Relaxed structures from a DFT study of interstitial H at the threading screw (c-type) dislocation in ZnO (P63mc)

They can include metastable forms and reference structures, such as a clean host or a free molecule. Learned potentials proposed many of the starting structures, and made any amorphous part.

The defect in the perfect supercell (HO336Zn336, charge +3), relaxed in r2SCAN:
673
Lattice="17.7938 -19.6126 0 21.0291 19.6126 0 0 0 10.4225" pbc="T T T"
Zn 17.795 -12.117 0.023
Zn 3.278 1.851 0.009
Zn 35.547 1.851 0.01
Zn 33.908 4.673 0
Zn 17.795 -17.946 0.074
Zn 15.954 -14.902 0.128
Zn 19.637 -14.904 0.127
O 17.794 -17.719 1.981
O 16.158 -14.946 2.044
O 19.431 -14.946 2.043
O 22.656 -14.943 1.975
O 11.323 -12.142 1.97
O 14.561 -12.145 1.974
O 17.794 -12.144 1.993
O 21.029 -12.144 1.972
O 24.267 -12.141 1.97
O 9.706 -9.34 1.965
O 12.942 -9.341 1.968
O 16.178 -9.342 1.975
O 19.413 -9.342 1.975
O 22.649 -9.34 1.968
O 25.884 -9.34 1.964
O 8.089 -6.539 1.962
O 11.325 -6.539 1.964
O 14.56 -6.538 1.966
O 17.796 -6.538 1.967
O 21.03 -6.538 1.966
O 24.266 -6.538 1.964
O 27.501 -6.539 1.963
O 30.736 -6.54 1.962
O 6.472 -3.738 1.962
O 9.708 -3.738 1.962
O 12.943 -3.736 1.963
O 16.178 -3.736 1.964
O 19.413 -3.735 1.964
O 22.648 -3.736 1.964
O 25.882 -3.737 1.963
O 29.117 -3.738 1.963
O 32.352 -3.739 1.963
O 1.617 -0.918 1.965
O 4.855 -0.936 1.968
O 8.092 -0.936 1.964
O 11.327 -0.935 1.962
O 14.562 -0.934 1.963
O 17.796 -0.933 1.963
O 21.03 -0.933 1.964
O 24.264 -0.934 1.964
O 27.498 -0.935 1.964
O 30.733 -0.936 1.965
O 33.969 -0.937 1.969
O 37.208 -0.918 1.965
O 3.243 1.869 1.982
O 6.477 1.868 1.97
O 9.712 1.868 1.964
O 12.946 1.868 1.963
O 16.179 1.869 1.963
O 19.413 1.869 1.963
O 22.646 1.868 1.964
O 25.88 1.868 1.964
O 29.113 1.867 1.965
O 32.348 1.867 1.971
O 35.582 1.869 1.983
O 8.098 4.671 1.967
O 11.331 4.67 1.964
O 14.563 4.67 1.963
O 17.796 4.67 1.963
O 21.029 4.671 1.963
O 24.262 4.671 1.963
O 27.495 4.671 1.965
O 30.727 4.671 1.969
O 33.962 4.669 1.977
O 9.71 7.472 1.964
O 12.945 7.472 1.963
O 16.179 7.472 1.962
O 19.413 7.472 1.962
O 22.647 7.472 1.962
O 25.881 7.473 1.963
O 29.115 7.472 1.965
O 11.326 10.272 1.963
O 14.561 10.273 1.962
O 17.796 10.274 1.961
O 21.03 10.274 1.961
O 24.264 10.274 1.961
O 27.499 10.274 1.962
O 16.178 13.075 1.962
O 19.413 13.078 1.961
O 22.647 13.078 1.96
O 25.882 13.076 1.961
O 17.796 15.881 1.963
O 21.03 15.886 1.963
O 24.264 15.881 1.963
Zn 14.515 -15.892 2.647
Zn 17.794 -15.859 2.643
Zn 21.074 -15.892 2.647
Zn 12.935 -13.071 2.604
Zn 22.655 -13.071 2.602
Zn 16.172 -13.048 2.639
Zn 19.418 -13.047 2.636
Zn 11.321 -10.271 2.595
Zn 14.556 -10.268 2.601
Zn 17.795 -10.262 2.612
Zn 21.034 -10.268 2.601
Zn 24.269 -10.271 2.595
Zn 27.503 -10.273 2.591
Zn 9.707 -7.472 2.59
Zn 12.942 -7.47 2.593
Zn 16.177 -7.468 2.596
Zn 19.414 -7.468 2.596
Zn 22.649 -7.47 2.593
Zn 25.883 -7.471 2.591
Zn 29.118 -7.473 2.59
Zn 4.854 -4.671 2.588
Zn 8.091 -4.673 2.589
Zn 11.326 -4.671 2.59
Zn 14.561 -4.669 2.591
Zn 17.796 -4.669 2.592
Zn 21.03 -4.669 2.592
Zn 24.265 -4.67 2.591
Zn 27.499 -4.672 2.59
Zn 30.734 -4.673 2.59
Zn 3.238 -1.869 2.594
Zn 6.478 -1.874 2.592
Zn 9.712 -1.871 2.589
Zn 12.945 -1.869 2.59
Zn 16.179 -1.868 2.59
Zn 19.413 -1.868 2.591
Zn 22.647 -1.868 2.591
Zn 25.88 -1.87 2.591
Zn 29.114 -1.872 2.591
Zn 32.347 -1.875 2.593
Zn 35.587 -1.87 2.595
Zn 1.638 0.933 2.621
Zn 4.871 0.925 2.602
Zn 8.099 0.93 2.592
Zn 11.33 0.932 2.59
Zn 14.563 0.933 2.59
Zn 17.796 0.934 2.59
Zn 21.029 0.934 2.591
Zn 24.263 0.933 2.591
Zn 27.495 0.931 2.591
Zn 30.725 0.929 2.594
Zn 33.953 0.924 2.603
Zn 37.186 0.933 2.621
Zn 6.49 3.734 2.6
Zn 9.717 3.734 2.592
Zn 12.948 3.735 2.59
Zn 16.18 3.736 2.59
Zn 19.413 3.736 2.59
Zn 22.646 3.736 2.59
Zn 25.878 3.735 2.591
Zn 29.108 3.734 2.594
Zn 32.334 3.733 2.602
Zn 8.095 6.539 2.594
Zn 11.328 6.538 2.59
Zn 14.562 6.538 2.589
Zn 17.796 6.538 2.589
Zn 21.03 6.538 2.589
Zn 24.263 6.538 2.59
Zn 27.497 6.539 2.591
Zn 30.73 6.54 2.595
Zn 12.944 9.339 2.589
Zn 16.179 9.34 2.588
Zn 19.413 9.34 2.588
Zn 22.647 9.34 2.588
Zn 25.881 9.341 2.589
Zn 29.116 9.341 2.591
Zn 14.56 12.14 2.588
Zn 17.796 12.141 2.588
Zn 21.03 12.142 2.587
Zn 24.264 12.142 2.588
Zn 27.5 12.141 2.588
Zn 16.177 14.941 2.589
Zn 19.413 14.943 2.589
Zn 22.646 14.943 2.589
Zn 21.03 17.746 2.595
O 14.544 -15.883 4.611
O 17.795 -15.88 4.621
O 21.046 -15.882 4.61
O 12.94 -13.075 4.582
O 16.176 -13.067 4.608
O 19.415 -13.067 4.605
O 22.65 -13.075 4.58
O 11.324 -10.273 4.574
O 14.559 -10.273 4.579
O 17.795 -10.274 4.588
O 21.032 -10.272 4.579
O 24.266 -10.273 4.573
O 27.502 -10.273 4.569
O 9.708 -7.472 4.569
O 12.943 -7.47 4.571
O 16.178 -7.471 4.574
O 19.413 -7.471 4.574
O 22.648 -7.47 4.571
O 25.883 -7.471 4.569
O 29.117 -7.473 4.568
O 4.855 -4.67 4.567
O 8.092 -4.671 4.567
O 11.327 -4.67 4.568
O 14.562 -4.669 4.569
O 17.796 -4.669 4.57
O 21.03 -4.669 4.57
O 24.264 -4.669 4.569
O 27.498 -4.671 4.569
O 30.733 -4.672 4.568
O 3.238 -1.868 4.571
O 6.476 -1.871 4.569
O 9.711 -1.87 4.568
O 12.945 -1.868 4.568
O 16.179 -1.867 4.569
O 19.413 -1.867 4.569
O 22.647 -1.867 4.569
O 25.88 -1.869 4.569
O 29.114 -1.871 4.569
O 32.348 -1.872 4.571
O 35.586 -1.868 4.572
O 1.625 0.932 4.589
O 4.861 0.93 4.578
O 8.096 0.932 4.57
O 11.33 0.933 4.568
O 14.563 0.934 4.568
O 17.796 0.935 4.569
O 21.029 0.934 4.569
O 24.263 0.934 4.569
O 27.495 0.932 4.57
O 30.729 0.931 4.572
O 33.964 0.93 4.58
O 37.2 0.932 4.59
O 6.48 3.734 4.577
O 9.714 3.734 4.57
O 12.947 3.735 4.568
O 16.18 3.736 4.568
O 19.413 3.736 4.569
O 22.646 3.736 4.569
O 25.879 3.735 4.569
O 29.111 3.734 4.572
O 32.345 3.734 4.579
O 8.092 6.538 4.572
O 11.327 6.538 4.569
O 14.562 6.538 4.568
O 17.796 6.538 4.568
O 21.03 6.538 4.568
O 24.264 6.538 4.568
O 27.498 6.538 4.57
O 30.733 6.538 4.574
O 12.943 9.339 4.568
O 16.178 9.339 4.567
O 19.413 9.34 4.567
O 22.647 9.34 4.567
O 25.882 9.34 4.568
O 29.117 9.339 4.569
O 14.559 12.14 4.567
O 17.795 12.141 4.566
O 21.03 12.142 4.566
O 24.265 12.142 4.566
O 27.501 12.141 4.567
O 16.175 14.941 4.567
O 19.413 14.944 4.568
O 22.647 14.945 4.567
O 21.03 17.749 4.573
Zn 17.795 -17.769 5.199
Zn 16.155 -14.934 5.206
Zn 19.434 -14.933 5.204
Zn 22.672 -14.936 5.218
Zn 11.316 -12.137 5.203
Zn 14.545 -12.131 5.218
Zn 17.796 -12.13 5.232
Zn 21.045 -12.131 5.216
Zn 24.274 -12.137 5.202
Zn 9.704 -9.338 5.197
Zn 12.938 -9.334 5.201
Zn 16.175 -9.334 5.206
Zn 19.416 -9.333 5.206
Zn 22.653 -9.334 5.2
Zn 25.886 -9.337 5.197
Zn 8.089 -6.539 5.194
Zn 11.324 -6.536 5.196
Zn 14.559 -6.535 5.198
Zn 17.796 -6.534 5.199
Zn 21.031 -6.534 5.199
Zn 24.267 -6.536 5.197
Zn 27.501 -6.538 5.196
Zn 30.735 -6.54 5.195
Zn 6.475 -3.74 5.194
Zn 9.709 -3.737 5.194
Zn 12.944 -3.736 5.195
Zn 16.178 -3.734 5.196
Zn 19.413 -3.734 5.197
Zn 22.648 -3.735 5.196
Zn 25.882 -3.736 5.196
Zn 29.116 -3.738 5.196
Zn 32.35 -3.741 5.196
Zn 1.623 -0.948 5.206
Zn 4.862 -0.942 5.199
Zn 8.095 -0.937 5.196
Zn 11.328 -0.935 5.195
Zn 14.562 -0.934 5.195
Zn 17.796 -0.933 5.196
Zn 21.03 -0.933 5.196
Zn 24.264 -0.934 5.196
Zn 27.497 -0.935 5.196
Zn 30.73 -0.938 5.197
Zn 33.963 -0.943 5.2
Zn 37.202 -0.949 5.207
Zn 3.253 1.857 5.22
Zn 6.484 1.865 5.201
Zn 9.714 1.867 5.196
Zn 12.946 1.868 5.195
Zn 16.179 1.869 5.195
Zn 19.413 1.869 5.196
Zn 22.646 1.869 5.196
Zn 25.879 1.868 5.197
Zn 29.111 1.866 5.198
Zn 32.341 1.864 5.203
Zn 35.571 1.856 5.22
Zn 8.102 4.671 5.199
Zn 11.331 4.671 5.196
Zn 14.563 4.671 5.195
Zn 17.796 4.671 5.195
Zn 21.029 4.671 5.196
Zn 24.262 4.671 5.196
Zn 27.494 4.671 5.197
Zn 30.723 4.671 5.201
Zn 33.947 4.676 5.219
Zn 9.712 7.473 5.197
Zn 12.945 7.472 5.195
Zn 16.179 7.473 5.195
Zn 19.413 7.473 5.194
Zn 22.646 7.473 5.195
Zn 25.88 7.473 5.196
Zn 29.113 7.473 5.198
Zn 11.326 10.273 5.195
Zn 14.561 10.273 5.194
Zn 17.796 10.274 5.194
Zn 21.03 10.274 5.193
Zn 24.264 10.274 5.194
Zn 27.499 10.274 5.195
Zn 16.177 13.073 5.194
Zn 19.412 13.074 5.194
Zn 22.647 13.074 5.193
Zn 25.883 13.073 5.193
Zn 17.792 15.871 5.195
Zn 21.03 15.873 5.196
Zn 24.268 15.871 5.194
O 17.795 -17.785 7.195
O 16.166 -14.946 7.194
O 19.424 -14.946 7.193
O 22.662 -14.941 7.195
O 17.795 -12.151 7.213
O 11.319 -12.14 7.182
O 14.551 -12.14 7.197
O 21.039 -12.14 7.196
O 24.272 -12.14 7.181
O 9.705 -9.34 7.176
O 12.94 -9.338 7.179
O 16.179 -9.341 7.185
O 19.412 -9.341 7.185
O 22.651 -9.338 7.179
O 25.885 -9.339 7.176
O 8.089 -6.54 7.173
O 11.325 -6.538 7.175
O 14.561 -6.538 7.177
O 17.796 -6.537 7.178
O 21.03 -6.537 7.177
O 24.266 -6.537 7.175
O 27.501 -6.539 7.174
O 30.735 -6.541 7.173
O 6.474 -3.74 7.173
O 9.709 -3.738 7.173
O 12.944 -3.736 7.174
O 16.178 -3.735 7.175
O 19.413 -3.735 7.175
O 22.648 -3.735 7.175
O 25.882 -3.736 7.174
O 29.116 -3.738 7.174
O 32.351 -3.74 7.174
O 1.623 -0.943 7.186
O 4.86 -0.938 7.177
O 8.094 -0.937 7.174
O 11.328 -0.935 7.173
O 14.562 -0.934 7.174
O 17.796 -0.933 7.174
O 21.03 -0.933 7.175
O 24.264 -0.934 7.175
O 27.497 -0.935 7.175
O 30.731 -0.937 7.176
O 33.965 -0.939 7.178
O 37.202 -0.943 7.187
O 3.245 1.863 7.197
O 6.48 1.865 7.179
O 9.714 1.867 7.175
O 12.947 1.868 7.174
O 16.18 1.868 7.174
O 19.413 1.869 7.174
O 22.646 1.868 7.175
O 25.879 1.868 7.175
O 29.112 1.867 7.176
O 32.344 1.865 7.181
O 35.58 1.863 7.198
O 8.1 4.671 7.177
O 11.332 4.67 7.174
O 14.564 4.67 7.174
O 17.796 4.67 7.174
O 21.029 4.67 7.174
O 24.262 4.67 7.174
O 27.494 4.671 7.175
O 30.725 4.671 7.179
O 33.958 4.671 7.196
O 9.711 7.472 7.176
O 12.945 7.471 7.174
O 16.179 7.471 7.173
O 19.413 7.471 7.173
O 22.646 7.472 7.173
O 25.88 7.472 7.174
O 29.114 7.472 7.176
O 11.326 10.272 7.174
O 14.56 10.271 7.173
O 17.795 10.272 7.172
O 21.03 10.273 7.172
O 24.264 10.273 7.172
O 27.499 10.272 7.173
O 16.176 13.071 7.172
O 19.412 13.074 7.172
O 22.647 13.074 7.172
O 25.883 13.072 7.172
O 17.792 15.871 7.174
O 21.03 15.876 7.176
O 24.267 15.871 7.173
Zn 17.795 -15.918 7.639
Zn 14.539 -15.88 7.809
Zn 21.051 -15.879 7.807
Zn 12.927 -13.071 7.818
Zn 16.16 -13.067 7.813
Zn 19.431 -13.067 7.812
Zn 22.663 -13.071 7.816
Zn 11.321 -10.27 7.806
Zn 14.556 -10.262 7.81
Zn 17.795 -10.267 7.816
Zn 21.035 -10.262 7.81
Zn 24.27 -10.27 7.805
Zn 27.503 -10.273 7.802
Zn 9.707 -7.471 7.802
Zn 12.942 -7.468 7.804
Zn 16.178 -7.468 7.806
Zn 19.413 -7.468 7.806
Zn 22.649 -7.468 7.804
Zn 25.883 -7.471 7.802
Zn 29.118 -7.473 7.801
Zn 4.858 -4.676 7.8
Zn 8.093 -4.673 7.8
Zn 11.327 -4.67 7.801
Zn 14.562 -4.669 7.802
Zn 17.796 -4.668 7.803
Zn 21.03 -4.669 7.803
Zn 24.265 -4.67 7.802
Zn 27.498 -4.672 7.801
Zn 30.732 -4.674 7.801
Zn 3.249 -1.881 7.801
Zn 6.481 -1.875 7.801
Zn 9.713 -1.871 7.8
Zn 12.946 -1.869 7.801
Zn 16.179 -1.868 7.802
Zn 19.413 -1.868 7.802
Zn 22.646 -1.868 7.802
Zn 25.88 -1.87 7.802
Zn 29.112 -1.872 7.802
Zn 32.344 -1.876 7.802
Zn 35.575 -1.881 7.802
Zn 1.642 0.914 7.803
Zn 4.874 0.924 7.808
Zn 8.102 0.929 7.803
Zn 11.332 0.931 7.801
Zn 14.563 0.933 7.801
Zn 17.796 0.934 7.801
Zn 21.029 0.934 7.802
Zn 24.262 0.933 7.802
Zn 27.494 0.931 7.802
Zn 30.723 0.928 7.804
Zn 33.951 0.923 7.81
Zn 37.183 0.914 7.803
Zn 6.492 3.731 7.806
Zn 9.718 3.734 7.802
Zn 12.948 3.735 7.801
Zn 16.18 3.735 7.801
Zn 19.413 3.736 7.801
Zn 22.645 3.736 7.802
Zn 25.877 3.735 7.802
Zn 29.107 3.734 7.803
Zn 32.333 3.731 7.807
Zn 8.098 6.538 7.805
Zn 11.329 6.537 7.802
Zn 14.562 6.537 7.801
Zn 17.796 6.538 7.801
Zn 21.03 6.538 7.801
Zn 24.263 6.538 7.801
Zn 27.496 6.538 7.802
Zn 30.727 6.539 7.806
Zn 12.943 9.339 7.801
Zn 16.178 9.339 7.8
Zn 19.413 9.339 7.8
Zn 22.647 9.339 7.8
Zn 25.881 9.34 7.8
Zn 29.116 9.34 7.802
Zn 14.559 12.138 7.8
Zn 17.795 12.139 7.799
Zn 21.03 12.139 7.799
Zn 24.265 12.14 7.799
Zn 27.501 12.139 7.8
Zn 16.173 14.936 7.8
Zn 19.411 14.938 7.8
Zn 22.649 14.938 7.8
Zn 21.03 17.735 7.806
H 17.796 -14.622 9.472
O 17.795 -15.567 9.722
O 14.505 -15.897 9.793
O 21.085 -15.897 9.792
O 12.945 -13.077 9.797
O 16.187 -13.099 9.808
O 19.402 -13.099 9.807
O 22.646 -13.077 9.796
O 11.326 -10.273 9.784
O 14.564 -10.271 9.789
O 17.796 -10.274 9.796
O 21.027 -10.27 9.789
O 24.264 -10.273 9.784
O 27.501 -10.273 9.781
O 9.709 -7.473 9.78
O 12.944 -7.471 9.782
O 16.179 -7.47 9.785
O 19.412 -7.469 9.785
O 22.647 -7.47 9.783
O 25.882 -7.472 9.781
O 29.117 -7.473 9.779
O 4.856 -4.67 9.778
O 8.094 -4.673 9.778
O 11.328 -4.671 9.779
O 14.562 -4.669 9.78
O 17.796 -4.667 9.781
O 21.03 -4.668 9.781
O 24.264 -4.67 9.78
O 27.497 -4.672 9.78
O 30.731 -4.674 9.779
O 3.245 -1.866 9.781
O 6.482 -1.875 9.779
O 9.714 -1.872 9.779
O 12.947 -1.869 9.779
O 16.18 -1.867 9.78
O 19.413 -1.866 9.78
O 22.646 -1.868 9.78
O 25.879 -1.869 9.78
O 29.111 -1.873 9.78
O 32.343 -1.875 9.781
O 35.58 -1.866 9.782
O 4.872 0.923 9.787
O 8.102 0.927 9.781
O 11.332 0.932 9.779
O 14.564 0.934 9.78
O 17.797 0.935 9.78
O 21.029 0.935 9.78
O 24.262 0.933 9.78
O 27.493 0.931 9.781
O 30.723 0.927 9.783
O 33.953 0.923 9.789
O 1.628 0.959 9.791
O 37.197 0.959 9.791
O 6.501 3.726 9.784
O 9.721 3.733 9.78
O 12.949 3.735 9.779
O 16.181 3.736 9.78
O 19.413 3.736 9.78
O 22.645 3.736 9.78
O 25.876 3.735 9.78
O 29.104 3.733 9.782
O 32.324 3.726 9.786
O 8.091 6.538 9.784
O 11.327 6.538 9.78
O 14.562 6.538 9.779
O 17.796 6.538 9.779
O 21.03 6.538 9.779
O 24.264 6.539 9.78
O 27.498 6.538 9.781
O 30.734 6.537 9.785
O 12.943 9.339 9.779
O 16.178 9.34 9.779
O 19.413 9.341 9.778
O 22.647 9.341 9.778
O 25.881 9.341 9.779
O 29.118 9.34 9.781
O 14.559 12.14 9.779
O 17.796 12.143 9.778
O 21.03 12.144 9.778
O 24.264 12.144 9.778
O 27.501 12.141 9.779
O 16.175 14.942 9.779
O 19.414 14.95 9.78
O 22.646 14.95 9.779
O 21.03 17.765 9.788
Zn 22.711 -14.939 10.421
Zn 11.317 -12.136 10.415
Zn 14.552 -12.124 10.419
Zn 21.038 -12.124 10.417
Zn 24.273 -12.136 10.414
Zn 9.705 -9.339 10.409
Zn 12.939 -9.335 10.413
Zn 16.177 -9.329 10.419
Zn 19.414 -9.329 10.42
Zn 22.651 -9.334 10.412
Zn 25.885 -9.338 10.408
Zn 8.09 -6.54 10.406
Zn 11.325 -6.537 10.408
Zn 14.56 -6.534 10.41
Zn 17.796 -6.532 10.411
Zn 21.031 -6.534 10.41
Zn 24.266 -6.536 10.408
Zn 27.5 -6.539 10.407
Zn 30.735 -6.541 10.406
Zn 6.477 -3.743 10.407
Zn 9.71 -3.739 10.406
Zn 12.944 -3.736 10.407
Zn 16.178 -3.734 10.408
Zn 19.413 -3.733 10.408
Zn 22.647 -3.735 10.408
Zn 25.881 -3.737 10.407
Zn 29.115 -3.74 10.407
Zn 32.348 -3.744 10.408
Zn 1.638 -0.953 10.412
Zn 37.187 -0.953 10.413
Zn 4.872 -0.948 10.414
Zn 8.099 -0.94 10.408
Zn 11.33 -0.936 10.406
Zn 14.562 -0.933 10.407
Zn 17.796 -0.933 10.407
Zn 21.03 -0.933 10.408
Zn 24.263 -0.934 10.408
Zn 27.495 -0.936 10.408
Zn 30.726 -0.941 10.409
Zn 33.953 -0.948 10.415
Zn 6.493 1.859 10.414
Zn 9.718 1.866 10.408
Zn 12.948 1.868 10.407
Zn 16.18 1.869 10.407
Zn 19.413 1.869 10.407
Zn 22.646 1.869 10.408
Zn 25.877 1.868 10.408
Zn 29.107 1.866 10.409
Zn 32.332 1.859 10.416
Zn 8.115 4.672 10.412
Zn 11.336 4.671 10.408
Zn 14.565 4.671 10.407
Zn 17.797 4.672 10.407
Zn 21.029 4.672 10.407
Zn 24.261 4.672 10.407
Zn 27.489 4.672 10.409
Zn 30.71 4.672 10.414
Zn 9.712 7.474 10.408
Zn 12.945 7.473 10.407
Zn 16.179 7.473 10.406
Zn 19.413 7.474 10.406
Zn 22.646 7.474 10.406
Zn 25.88 7.474 10.407
Zn 29.113 7.474 10.409
Zn 11.326 10.273 10.407
Zn 14.561 10.273 10.406
Zn 17.796 10.275 10.405
Zn 21.03 10.276 10.405
Zn 24.264 10.276 10.405
Zn 27.499 10.274 10.406
Zn 16.177 13.072 10.406
Zn 19.413 13.078 10.405
Zn 22.647 13.078 10.404
Zn 25.883 13.073 10.405
Zn 17.79 15.87 10.408
Zn 21.03 15.88 10.407
Zn 24.27 15.871 10.407
